Calculated properties

DFT-LDA predicts that monoclinic P21/c HfO2 doped with 6.25% Sn on the cation sites (clamped to the polar phase's (111) plane at +2% biaxial strain, in its own lowest orientation, one quasi-random Hf30Sn2O64 cell) (remark: not checked against measurements) has an energy relative to the polar orthorhombic Pca2_1 film of -11.3 meV per formula unit.

HSE06 on r2SCAN+rVV10 geometries predicts that t-ZrO2:Al (P42/nmc) with 12.5% Al on the cation sublattice and 3.12% charge-compensating V_O on the O sublattice (clamped to the polar phase's (111) plane at 0% biaxial strain, in its own lowest orientation, one quasi-random Zr28Al4O62 cell) (remark: the same calculation in r2SCAN+rVV10 missed its lab check; the polar phase is strongly distorted; the tetragonal cell is distorted, and is tetragonal only on average) has an energy relative to the polar orthorhombic Pca2_1 film of -25.6 meV per formula unit.

HSE06 on r2SCAN+rVV10 geometries gives O-deficient, N-doped monoclinic Hf0.5Zr0.5O2 (P21/c), 3.12% of anion sites holding N and 1.56% of O sites empty for charge neutrality (clamped to the polar phase's (001) plane at 0% biaxial strain, in its own lowest orientation, one quasi-random Hf16Zr16O61N2 cell) (remark: not checked against measurements) an energy relative to the polar orthorhombic Pca2_1 film of -64.0 meV per formula unit.

r2SCAN+rVV10 predicts that Ti:Hf0.5Zr0.5O2 in the antipolar Pbca phase, 12.5 cation% Ti (clamped to the polar phase's (111) plane at 0% biaxial strain, in its own lowest orientation, one quasi-random Hf14Zr14Ti4O64 cell) (remark: not checked against measurements) has an energy relative to the polar orthorhombic Pca2_1 film of -9.9 meV per formula unit.

DFT (PBEsol) predicts that t-HfO2:Lu (P42/nmc) with 6.25% Lu on the cation sublattice and 1.56% charge-compensating V_O on the O sublattice (clamped to the polar phase's (111) plane at -2% biaxial strain, in its own lowest orientation, one quasi-random Hf30Lu2O63 cell) (remark: the same calculation in r2SCAN+rVV10 missed its lab check; the tetragonal cell is distorted, and is tetragonal only on average) has an energy relative to the polar orthorhombic Pca2_1 film of 20.1 meV per formula unit.

DFT-LDA predicts that Sn:Hf0.5Zr0.5O2 in the antipolar Pbca phase, 6.25 cation% Sn (clamped to the polar phase's (001) plane at 0% biaxial strain, in its own lowest orientation, one quasi-random Hf15Zr15Sn2O64 cell) (remark: not checked against measurements) has an energy relative to the polar orthorhombic Pca2_1 film of -14.4 meV per formula unit.

DFT-LDA gives antipolar orthorhombic (Pbca) ZrO2 doped with 6.25 cat.% Nd, charge-compensated by oxygen vacancies on 1.56% of the O sites (clamped to the polar phase's (001) plane at -2% biaxial strain, in its own lowest orientation, one quasi-random Zr30Nd2O63 cell) (remark: not checked against measurements) an energy relative to the polar orthorhombic Pca2_1 film of -36.5 meV per formula unit.

r2SCAN meta-GGA predicts that antipolar orthorhombic (Pbca) Hf0.5Zr0.5O2 doped with 3.12 cat.% Ba, charge-compensated by oxygen vacancies on 1.56% of the O sites (clamped to the polar phase's (001) plane at -3% biaxial strain, in its own lowest orientation, one quasi-random Zr16Hf15BaO63 cell) (remark: not checked against measurements) has an energy relative to the polar orthorhombic Pca2_1 film of -83.1 meV per formula unit.

DFT-LDA gives monoclinic (P21/c) HfO2 with N on 3.12% of the anion sites and compensating vacancies on 1.56% of the O sites (clamped to the polar phase's (111) plane at 0% biaxial strain, in its own lowest orientation, Hf32O61N2 cell) (remark: not checked against measurements; the monoclinic phase is strongly distorted) an energy relative to the polar orthorhombic Pca2_1 film of 53.0 meV per formula unit.

r2SCAN+rVV10 predicts that beryllium-doped HfO2, monoclinic P21/c polymorph, 3.12% cation-site substitution, 1.56% of O sites vacant as compensation (clamped to the polar phase's (001) plane at +2% biaxial strain, in its own lowest orientation, one quasi-random Hf31BeO63 cell) (remark: not checked against measurements) has an energy relative to the polar orthorhombic Pca2_1 film of -80.4 meV per formula unit.

DFT-LDA gives polar Pca2₁ HfO2 containing Sr on 6.25% of cation sites together with compensating O-site vacancies on 3.12% of O sites (clamped to the polar phase's (001) plane at +2% biaxial strain, in its own lowest orientation, one quasi-random Hf30Sr2O62 cell) (remark: not checked against measurements) an energy relative to the polar orthorhombic Pca2_1 film of -18.6 meV per formula unit.

DFT-LDA gives t-HfO2:La (P42/nmc) with 6.25% La on the cation sublattice and 1.56% charge-compensating V_O on the O sublattice (clamped to the polar phase's (111) plane at +3% biaxial strain, in its own lowest orientation, one quasi-random Hf30La2O63 cell) (remark: the same calculation in r2SCAN+rVV10 missed its lab check; the tetragonal cell is distorted, and is tetragonal only on average) an energy relative to the polar orthorhombic Pca2_1 film of -7.8 meV per formula unit.